| Compound | Space group | System | Theory | Remark | Surface energy per unit area [J m-2] |
|---|---|---|---|---|---|
| (1 1 0)-oriented W<sub>31</sub>Ag surface | Fm-3m | - | r2SCAN | - | 3.38 |
| (3-1-21)-oriented Pd<sub>4</sub>Al<sub>3</sub>Ge surface | R3 | - | r2SCAN | - | 1.37 |
| (1 0 0)-oriented BaLaGa<sub>3</sub>O<sub>7</sub> surface | Cmm2 | - | r2SCAN | - | 1.27 |
| (2 1 3)-oriented FePt<sub>2</sub>Cu surface | I4/mmm | - | r2SCAN | - | 2.12 |
| (1 1 0)-oriented Sm<sub>2</sub>Ta<sub>3</sub>O<sub>8</sub>S<sub>2</sub> surface | Pnnm | - | r2SCAN | - | 1.10 |
| (11-20)-oriented Ca<sub>2</sub>Ag<sub>12</sub>Ga<sub>5</sub> surface | R-3m | - | r2SCAN | - | 0.85 |
| Sr4Te3 | R-3m | (01-15) surface | vdW-DF3-opt2 | - | 0.45 |
| TlSr8Al11O24Se2 | P-4 | (111) surface | r2SCAN | may be polar | 1.19 |
| (11-23)-oriented LiPd surface | P-6m2 | - | r2SCAN | - | 1.28 |
| (1 0 0)-oriented In<sub>3</sub>GaSb<sub>4</sub> surface | P-43m | - | r2SCAN+rVV10 | - | 0.71 |
| Ca7Ga3N2 | Cmmm | (010) surface | PBEsol | - | 0.73 |
| (1 0 3)-oriented Ge<sub>2</sub>BSb surface | I-42d | - | r2SCAN | - | 1.00 |